Task: estimate the PBEsol result for NbTaGe (P4/nmm).
Answer: energy of formation -0.4 eV/atom

Task: estimate the LDA result for hexagonal Co4CuPt (#174).
Answer: energy of formation 0.0 eV/atom

Q: What does SCAN give for monoclinic Cl8Hg2K2Pd (#12) (remark: doubtful: it includes the strain energy of another functional's geometry)?
A: The energy of formation is -1.2 eV/atom.

Task: estimate the LDA result for ZrIrSi (P-62m) (remark: doubtful: it includes the strain energy of another functional's geometry).
Answer: energy of formation -1.1 eV/atom

Task: estimate the r²SCAN+SOC result for tetragonal Cl3CsLi2 (#115).
Answer: energy of formation -2.1 eV/atom

Q: What does LDA give for tetragonal NiV (#123) (remark: doubtful: it includes the strain energy of another functional's geometry)?
A: The energy of formation is -0.2 eV/atom.

Task: estimate the MS-PBEl result for trigonal S2Se4TiZr2 (#156) (remark: doubtful: it includes the strain energy of another functional's geometry).
Answer: energy of formation -1.3 eV/atom

Q: What does PBEsol give for rhombohedral AuCu2GaLu4 (#166)?
A: The energy of formation is -0.5 eV/atom.

Task: estimate the PBEsol result for rhombohedral AuF6Ru (#148).
Answer: energy of formation -1.4 eV/atom

Q: What does r2SCAN give for orthorhombic Ge3Mg6Si (#71)?
A: The energy of formation is -0.1 eV/atom.

Q: What does PET-OMat-S (machine-learned potential) give for monoclinic MnNi2 (#12)?
A: The energy of formation is -0.1 eV/atom.

Task: estimate the r²SCAN+D3(BJ) result for rhombohedral La2S2Se (#166).
Answer: energy of formation -2.4 eV/atom